First-principles data

crystal & space group & system & method & result \\
\hline
4H-Ge & P63/mmc & +3% biaxial strain in the (0001) plane, other dimensions held & BLYP & E_strain 16.66 meV per atom; direction-averaged in-plane stress σip (positive for tension) 3.259 GPa \\
InGaAlN3 & P3m1 & +3.6% uniaxial strain parallel to [11-20] & PBEsol & harmonic average of the effective mass of holes over crystal directions 0.535 m_e; E_strain 10.56 meV per atom; σ_uniaxial (tensile > 0) 7.568 GPa \\
zirconium disulfide & P-3m1 & -0.5% (0001) biaxial strain & PET-OMat-S+D3(BJ) (machine-learned potential) & volume 21.7 Å³/atom \\
SnSi5C4Ge2 & P3m1 & +0.5% (10-10) biaxial strain & PBE & volume 14.8 Å³/atom \\
perovskite-type rubidium niobate & Amm2 & +2.4% uniaxial strain parallel to [001] & PBE0 & calculated bandgap 4.48 eV \\
BaCaTi2O6 & Imm2 & - & PBEsol & formation energy from the elements -3.21 eV atom⁻¹ \\
HfNb3CN3 & Amm2 & - & PBEsol & ρ_calc 9.756 g cm⁻³; mean NN distance 2.186 Å; unit-cell parameter a 3.124 Å; length of lattice vector b 6.264 Å; lattice constant c 8.893 Å; average Nb-site bond length (6 nearest neighbors) 2.219 Å \\
TaNbO5 & P2/m & - & HSE06 & calculated bandgap 4.05 eV \\
Ca2HfZrO6 & P4/mmm & - & LDA & electron band mass 0.49 m_e \\
Sn4SiGe5 & Imm2 & +3% uniaxial strain along [010] & GFN1-xTB (tight binding) & volume 27.3 Å³/atom \\
Zn2CuGeO4 & R3m & - & r²SCAN & calculated bandgap 0.00 eV \\
lead selenide & - & 2D slab & PBE & ionization energy 4.34 eV \\